Simulation summary

SnSSe (S-Sn-Se from the bottom) on ZrSe2 bilayer with the top layer displaced halfway from the AbC AbC toward the AbC BcA stacking, anion positions in capital letters, lowest plane first, strained to remove the lattice mismatch
functional: r²SCAN+rVV10
remark: not checked against measurements
energy relative to AbC AbC stacking: 25.53 meV per unit cell
interlayer spacing between the facing atomic planes: 3.183 Å
electrostatic potential step (vacuum above minus below): 268.7 mV

one Mn adatom on strained Ni(111) (εxx = εyy = +1.5%)
functional: RPBE
distance to the nearest Ni atom (at the easiest hop's saddle): 2.35 Å
height above the clean surface's outermost atom (at the easiest hop's saddle): 1.89 Å
Bader charge (at the easiest hop's saddle): 0.51 e
magnitude of its Hirshfeld spin moment (at the easiest hop's saddle): 4.40 μB

α-Al2O3 (space group R-3c), Hf on Al's site next to La on Al's site, charge 0, spin 1/2, about C3 symmetry, nucleus: Al with 6 O at 1.82 to 1.99 Å, 2.89 Å from the atom with the most spin, mean of 3 alike
functional: DD-PBE0 on HSE06 geometries
remark: the isotropic part lacks core polarization
isotropic ²⁷Al hyperfine coupling a: 4.97 MHz
axial ²⁷Al hyperfine coupling b (A∥ = a + 2b): 0.45 MHz

amorphous Ga-Zn-O with Ga:Zn = 5:1, Ga atom (neighbours O at 1.84, 1.89, 1.92, 2.06 and 2.09 Å; nearest metal Ga at 2.88 Å; 2.98 Å from the defect) at an O vacancy (charge +1; the missing O was bonded to 4 Ga; nearest metals Ga at 1.8 Å, Ga at 2.0 Å, Ga at 2.2 Å, Ga at 2.4 Å and Ga at 3.0 Å)
functional: LAK on r²SCAN geometries
remark: not checked against measurements; a learned potential made the glass; the isotropic part lacks core polarization; this form is never the stable one in HSE06
isotropic ⁶⁹Ga hyperfine coupling: 120 MHz
principal ⁶⁹Ga hyperfine value (smallest in size): 116 MHz
principal ⁶⁹Ga hyperfine value (middle in size): 116 MHz
principal ⁶⁹Ga hyperfine value (largest in size): 128 MHz

amorphous In-Ga-O with In:Ga = 1:2, O atom (bonded to 1 In and 2 Ga; 3.40 Å from the defect) at an O vacancy holding one H (charge -1; as H on metal; the missing O was bonded to 2 In and 1 Ga; nearest metals In at 1.9 Å, In at 1.9 Å, Ga at 1.9 Å, In at 3.3 Å and Ga at 3.5 Å)
functional: DFT (r2SCAN)
remark: such values missed their lab check; a learned potential made the glass; metals trap two of the electrons, and in HSE06 such forms are almost never as stable as charge +1
quadrupole coupling C_Q of ¹⁷O: 5.83 MHz
field-gradient asymmetry η: 0.51

single Co adatom on α-cristobalite SiO2(101) with 4.9 Si-H per nm², unreacted with the surface
functional: rev-vdW-DF2
remark: the same calculation in r2SCAN+rVV10 missed its lab check; rests on an intact structure that is metastable against reacting with the surface
binding energy against the free atom (positive if bound): 0.20 eV

amorphous multicomponent oxide with In, Ga and Zn cations in a mole ratio of 1:1:2, Zn atom (bonded to 4 O at 1.91 to 2.06 Å) (the lower in coupling of 2 such), no defects, quench #7
functional: r²SCAN with semicore states
remark: such values missed their lab check; a learned potential made the glass; the sign means little, as η is near 1
quadrupole coupling C_Q of ⁶⁷Zn: 21.0 MHz

a single Au adatom at a B step (with a triangular microfacet) of Zr(0001)
functional: transition-state theory on PBEsol
remark: the same calculation in r2SCAN+rVV10 missed its lab check on barriers
rate per path of hopping on the terrace (25 °C): 2.2e+10 s⁻¹
rate per path of hopping on the terrace (100 °C): 5.1e+10 s⁻¹

aluminum nitride (AlN), Mg–vacancy defect pair (Mg_Al–Vac_N), charge -1, spin 1/2, about Cs symmetry, nucleus: Al with 4 N at 1.88 to 1.89 Å, 3.04 Å from the atom with the most spin
functional: r²SCAN on HSE06 geometries
net spin on the atom (in its Voronoi cell): 0.009 electrons

c-Si (Fd-3m) containing 1.5×10²¹ S atoms per cm³ on lattice sites (3.12 at.%), periodic dopants in charge state q = 0, undoped lattice parameters from r2SCAN, w/o SOC
functional: LAK on r²SCAN geometries
remark: not checked against measurements; its carriers are neither clearly free nor bound; the conduction band edge is ill-defined
shift on doping of the lowest level into which the conduction band edge splits: -0.369 eV
spectral weight of the lowest level into which the conduction band edge splits: 57 %
shift on doping of the second-lowest level into which the conduction band edge splits: 0.211 eV
spectral weight of the second-lowest level into which the conduction band edge splits: 36 %

a single V adatom on Si(111), with one F on each top Si atom
functional: r²SCAN+rVV10
remark: this method missed its lab check on barriers; may depend on the cell and k-mesh; assumes that the spin changes freely along the path; an idealized termination
hopping diffusion barrier in the easiest direction: 0.148 eV

amorphous Ta2O5 with an areal OH density of 4.7 groups/nm², reaction O-Ta(NMe2)4* + H2O → O-Ta(NMe2)3(OH)* + HNMe2 (co-reactant's ligand exchange; following O-H* + Ta(NMe2)5 → O-Ta(NMe2)4* + HNMe2; the grafted Ta is bonded to one O and one OH of the surface), periodic surface cell, 1.27 nm²
functional: ωB97M-V//r²SCAN+rVV10
remark: r2SCAN+rVV10 missed its lab check on barriers; a barrierless path may exist; one patch of a glass that a learned potential made
activation barrier (from the adsorbed state): 0.09 eV
transition-state energy (relative to the separated reactants): -0.03 eV
reverse barrier (from the adsorbed products): 0.88 eV